Simulation summary

[DFT (r2SCAN)] β-Ga₂O₃ (C2/m), (Va_O + C_O) complex, on the O site with 3 Ga neighbours at a mean 1.91 Å and the O site with 4 Ga neighbours at a mean 2.01 Å, net spin 1 μB at charge -1 and 0 μB at charge -2, in a metastable form at charge -2 (remark: one charge is never the lowest (negative U); the host also self-traps holes; from an extrapolated curve; such barriers missed their lab check, and real ones can be far lower): classical hole-capture energy barrier from the crossing of the configuration-coordinate curves, initial charge -2 = 1.63 eV
[DFT (r2SCAN)] theta-Al₂O₃, F_O defect, on the O site with 3 Al neighbours at a mean 1.79 Å, net spin 0 μB at charge +1 and 1 μB at charge 0, in a metastable form at charge +1 (remark: one charge is never the lowest (negative U); such barriers missed their lab check, and real ones can be far lower): classical hole-capture energy barrier from the crossing of the configuration-coordinate curves, initial charge 0 = 0.78 eV
[hybrid DFT (HSE06)] Si, (Siᵢ + Sb_Si) complex, net spin 1 μB at charge +2 and 0 μB at charge +1 (remark: it has rearranged away from the named sites; the pair isn't bound at some charges; from an extrapolated curve; such barriers missed their lab check, and real ones can be far lower): classical hole-capture energy barrier from the crossing of the configuration-coordinate curves, initial charge +1 = 0.01 eV
[DFT (r2SCAN)] ordered Hf₀.₅Zr₀.₅O₂ (Pc), N_O defect, on the O site with 2 Hf + 1 Zr neighbours at a mean 2.11 Å, net spin 1 μB at charge +2 and 0 μB at charge +1, in a metastable form at charge +1 (remark: such barriers missed their lab check, and real ones can be far lower): height of the crossing point above the initial-state minimum in the configuration coordinate diagram, electron capture at q = +2 = 1.01 eV, electron capture barrier from Marcus theory (initial charge state +2) = 0.81 eV